{"formula": "gaseous SiOFBr", "case": "name: bromofluorooxosilicon", "xc": "G0W0@ωB97X-D3(BJ)//ωB97X-D3(BJ)", "remark": "not checked against measurements", "ionization energy of occupied level 9, counted from the highest, degenerate levels grouped [eV]": 26.0, "ionization energy of occupied level 10, counted from the highest, degenerate levels grouped [eV]": 29.3, "ionization energy of occupied level 11, counted from the highest, degenerate levels grouped [eV]": 38.8}
{"formula": "gaseous SiF(NCO)", "case": "name: fluoro(isocyanato)silicon", "xc": "G0W0@ωB97X-D3(BJ)//ωB97X-D3(BJ)", "remark": "not checked against measurements", "ionization energy of occupied level 9, counted from the highest, degenerate levels grouped [eV]": 20.4, "ionization energy of occupied level 10, counted from the highest, degenerate levels grouped [eV]": 29.4, "ionization energy of occupied level 11, counted from the highest, degenerate levels grouped [eV]": 34.6, "ionization energy of occupied level 12, counted from the highest, degenerate levels grouped [eV]": 37.3}
{"formula": "gaseous CH2FCF3", "case": "name: 1,1,1,2-tetrafluoroethane", "xc": "G0W0@ωB97X-D3(BJ)//ωB97X-D3(BJ)", "remark": "not checked against measurements", "ionization energy of occupied level 9, counted from the highest, degenerate levels grouped [eV]": 20.1, "ionization energy of occupied level 10, counted from the highest, degenerate levels grouped [eV]": 20.8, "ionization energy of occupied level 11, counted from the highest, degenerate levels grouped [eV]": 23.1, "ionization energy of occupied level 12, counted from the highest, degenerate levels grouped [eV]": 26.1, "ionization energy of occupied level 13, counted from the highest, degenerate levels grouped [eV]": 38.5, "ionization energy of occupied level 14, counted from the highest, degenerate levels grouped [eV]": 41.5}
{"formula": "gaseous SiCl3(OSiH3)", "case": "name: trichloro(siloxy)silane", "xc": "G0W0@ωB97X-D3(BJ)//ωB97X-D3(BJ)", "remark": "not checked against measurements", "ionization energy of occupied level 9, counted from the highest, degenerate levels grouped [eV]": 20.1, "ionization energy of occupied level 10, counted from the highest, degenerate levels grouped [eV]": 25.6, "ionization energy of occupied level 11, counted from the highest, degenerate levels grouped [eV]": 26.5, "ionization energy of occupied level 12, counted from the highest, degenerate levels grouped [eV]": 31.8}